First-principles data

1. SnGeO4 [Pmn21], Bi substituting for Ge, 1 in 4: DFT (LDA) (remark: doubtful: it includes the strain energy of another functional's geometry) substitution energy E$_{sub}$ 2.90 eV
2. B20 cobalt monosilicide [P2$_1$3], zinc at the silicon position (Zn$_{\mathrm{Si}}$), 1 out of 16: DFT-PBEsol substitution energy E$_{sub}$ 1.53 eV
3. InGaSeTe [P-6m2], Sn substituting for Ga, under -0.5% of biaxial strain in the (0001) plane (on the ordered crystal's own axes), 1 in 8: SevenNet-0 (machine-learned potential) (remark: doubtful: it includes the strain energy of another functional's geometry) substitution energy E$_{sub}$ 0.35 eV
4. ZrHfS$_2$Se$_2$ [P$\bar{3}$m1], chlorine at the sulfur position (Cl$_{\mathrm{S}}$), 1 out of 8: PET-OMat-S+D3(BJ) (machine-learned potential) substitution energy E$_{sub}$ -0.49 eV
5. SnGe7 [R3m], Sb substituting for Ge (site 6 of 7), 1 in 28: DFT-PBEsol substitution energy E$_{sub}$ 0.62 eV
6. GeSi$_4$C [P3m1], bismuth at the germanium position (Bi$_{\mathrm{Ge}}$), 1 out of 4: DFT-r2SCAN substitution energy E$_{sub}$ 2.64 eV
7. GeSi$_2$N$_4$ [P2$_1$/m], cerium at the silicon position (Ce$_{\mathrm{Si}}$) (site 1 of 2), 1 out of 8: DFT-PBEsol substitution energy E$_{sub}$ 2.94 eV
8. PbMgSeTe [R3m], Bi substituting for Pb, 1 in 7: DFT-PBEsol substitution energy E$_{sub}$ 1.11 eV
9. MgCdZn$_6$O$_8$ [Cm], nitrogen at the oxygen position (N$_{\mathrm{O}}$) (site 2 of 6), 1 out of 16: DFT-PBEsol substitution energy E$_{sub}$ 4.69 eV
10. CsCl-type cesium bromide, tellurium at the bromine position (Te$_{\mathrm{Br}}$), 1 out of 16: DFT-r2SCAN (remark: doubtful: it includes the strain energy of another functional's geometry) substitution energy E$_{sub}$ 3.39 eV
11. Y$_2$ScInN$_4$ [C2/m], tin at the indium position (Sn$_{\mathrm{In}}$), 1 out of 4: DFT-PBE (remark: doubtful: it includes the strain energy of another functional's geometry) substitution energy E$_{sub}$ 0.81 eV
12. NiB [Cmcm], Cu substituting for Ni, 1 in 12: MACE-MPA-0 (machine-learned potential) substitution energy E$_{sub}$ 1.16 eV
13. Ni$_8$Ge$_5$Si$_3$ [Pm], bismuth at the germanium position (Bi$_{\mathrm{Ge}}$) (site 5 of 5), 1 out of 10: DFT-r2SCAN (remark: doubtful: it includes the strain energy of another functional's geometry) substitution energy E$_{sub}$ 1.88 eV
14. zircon-type hafnium silicate, phosphorus at the oxygen position (P$_{\mathrm{O}}$), 1 out of 24: DFT-r2SCAN (remark: doubtful: it includes the strain energy of another functional's geometry) substitution energy E$_{sub}$ 9.05 eV
15. ilmenite-type LiNbO3 [R-3], H substituting for O, 1 in 24: DFT-PBEsol substitution energy E$_{sub}$ 4.74 eV
16. cubic rhenium trioxide [Pm$\bar{3}$m], chlorine at the oxygen position (Cl$_{\mathrm{O}}$), 1 out of 24: DFT-PBEsol substitution energy E$_{sub}$ 2.70 eV
17. YIn$_3$N$_4$ [Pm$\bar{3}$m], silicon at the nitrogen position (Si$_{\mathrm{N}}$) (next to 4 In and 2 Y), 1 out of 16: DFT (LDA) substitution energy E$_{sub}$ 4.70 eV
18. permingeatite (Cu$_3$SbSe$_4$), germanium at the antimony position (Ge$_{\mathrm{Sb}}$), 1 out of 4: PBE+D3(BJ) (remark: doubtful: it includes the strain energy of another functional's geometry) substitution energy E$_{sub}$ -0.66 eV
19. WGeSi [I4mm], tin at the germanium position (Sn$_{\mathrm{Ge}}$), 1 out of 9: DFT-r2SCAN (remark: doubtful: it includes the strain energy of another functional's geometry) substitution energy E$_{sub}$ 1.19 eV
20. Pt$_3$TeSe$_5$ [P3m1], bismuth at the selenium position (Bi$_{\mathrm{Se}}$) (site 3 of 5), 1 out of 20: PET-OMat-S (machine-learned potential) (remark: doubtful: it includes the strain energy of another functional's geometry) substitution energy E$_{sub}$ 0.32 eV
21. HCdOCl [P6$_3$mc], aluminum at the cadmium position (Al$_{\mathrm{Cd}}$), 1 out of 8: PBE+D3 (remark: doubtful: it includes the strain energy of another functional's geometry) substitution energy E$_{sub}$ -1.62 eV
22. FeNiB [Amm2], Cu substituting for Ni (site 2 of 3), 1 in 8: DFT-PBE substitution energy E$_{sub}$ 0.64 eV
23. SnWO$_5$ [Pmc2$_1$], aluminum at the tin position (Al$_{\mathrm{Sn}}$), 1 out of 4: DFT-r2SCAN (remark: doubtful: it includes the strain energy of another functional's geometry) substitution energy E$_{sub}$ -1.84 eV
24. HfNI (hafnium nitride iodide), tellurium at the iodine position (Te$_{\mathrm{I}}$) in a sheet, 1 out of 8: DFT-PBE (remark: doubtful) substitution energy E$_{sub}$ 1.31 eV